At the r2SCAN+rVV10 level, a Br atom (bonded to Hf; Br-Hf 2.50 Å; one of 2 alike) of intact adsorbed HfBr4 on a-SiO2 terminated by OSi(CH3)3 (2.1 nm⁻²) and OH (2.1 nm⁻²) (at a coverage of 0.69/nm²) (remark: one small patch, and a learned potential made the glass; the surface is metastable, as it has a lower form) shows a vertical distance above the highest heavy atom of the adsorbate-free surface of 0.2 Å.

At the r2SCAN+rVV10 level, an O atom (bonded to 2 Si of the surface; O-surface Si 1.63 to 1.71 Å) of reacted RuO4 (split into ORu (on Si) and 3 × O (on Si)) on Si(100)-(2×1), with one NH2 and one H on each dimer, and every NH2 on the same side of the row (coverage 0.85 per nm²) (remark: other products may be lower) shows a vertical distance above the highest heavy atom of the adsorbate-free surface of -1.0 Å.

At the r2SCAN+rVV10 level, a C atom (in a molecule with no bond to the surface; bonded to N and 2 C; C-N 1.36 Å, C-C 1.40 to 1.41 Å) of intact adsorbed benzotriazole on Ru(0001) surface with a monolayer of hydrogen adsorbed at fcc hollow sites (at a coverage of 0.99/nm²) shows a vertical distance above the highest heavy atom of the adsorbate-free surface of 3.7 Å.

At the r2SCAN+rVV10 level, a Cl atom (in Cl3Ti; bonded to Ti; Cl-Ti 2.21 Å) of the adsorbed product of the step TiCl4 → TiCl3* + Cl* on clean MgO(100) slab (at a coverage of 0.71/nm²) (remark: the product may have lower forms) shows a vertical distance above the highest heavy atom of the adsorbate-free surface of 2.8 Å.

At the r2SCAN+rVV10 level, an F atom (bonded to C, and to Al of the surface; F-C 1.43 Å, F-surface Al 1.97 Å) of intact adsorbed hexafluoroacetylacetone (enol) on clean AlN(10-10) slab (at a coverage of 1.08/nm²) (remark: at best metastable, as a reacted form is lower) shows a vertical distance above the highest heavy atom of the adsorbate-free surface of 1.7 Å.

According to r2SCAN+rVV10, an O atom (bonded to C and Si, and to Ti of the surface; O-C 1.41 Å, O-Si 1.83 Å, O-surface Ti 2.07 Å; one of 2 alike) of intact adsorbed Si(nPr)(OMe)3 on clean TiN(100) slab (at a coverage of 0.56/nm²) has a vertical distance above the highest heavy atom of the adsorbate-free surface of 2.0 Å.

According to r2SCAN+rVV10, a C atom (in C4F5; bonded to 2 C and F; C-C 1.35 to 1.43 Å, C-F 1.37 Å) of reacted hexafluorobutadiene (split into F (on Hf) and C4F5 (on O)) on hydroxylated m-HfO2(-111) surface with terminal OH, bridging OH and H2O coverages of 2.3, 2.3 and 2.3 nm⁻² (at a coverage of 0.76/nm²) (remark: other products may be lower) has a vertical distance above the highest heavy atom of the adsorbate-free surface of 1.8 Å.

According to r2SCAN+rVV10, an N atom (bonded to 2 C and Zr; N-C 1.45 Å, N-Zr 2.08 Å) of intact adsorbed Zr(NMe2)4 on clean (111) surface of copper (at a coverage of 0.67/nm²) has a vertical distance above the highest heavy atom of the adsorbate-free surface of 4.9 Å.

At the r2SCAN+rVV10 level, an F atom (bonded to Mo; F-Mo 1.83 Å; one of 2 alike) of intact adsorbed MoF6 on hydroxyl-covered β-Ga2O3(010) slab with 5.8 terminal and 5.8 bridging OH per nm² of surface (at a coverage of 0.73/nm²) (remark: at best metastable, as a reacted form is lower; a bond of the surface opens) shows a vertical distance above the highest heavy atom of the adsorbate-free surface of 0.9 Å.

According to r2SCAN+rVV10, a Cl atom (in Cl4Hf; bonded to Hf; Cl-Hf 2.34 Å; one of 2 alike) of reacted HfCl4 (turned into Cl4H2HfS (with H2S from the slab, on S and Zn)) on zinc-blende ZnS(110) with one H2S per outermost Zn, two thirds intact and one third as SH + H (at a coverage of 0.82/nm²) (remark: the surface is metastable, as it has a lower form; other products may be lower) has a vertical distance above the highest heavy atom of the adsorbate-free surface of 3.1 Å.

According to r2SCAN+rVV10, a Cl atom (in Cl4Si2; bonded to Si, and to Si of the surface; Cl-Si 2.41 Å, Cl-surface Si 2.15 Å; one of 2 alike) of reacted Si2Cl6 (split into Cl4Si2 (on N and Si) and 2 × Cl (on Si)) on pristine β-Si3N4(0001) (at a coverage of 0.67/nm²) (remark: the surface is metastable, as it has a lower form; other products may be lower) has a vertical distance above the highest heavy atom of the adsorbate-free surface of 1.5 Å.